Computed values

Co4Ni3 (P63/m) / r2SCAN / average formation energy E_f for a vacancy set: 1.69 eV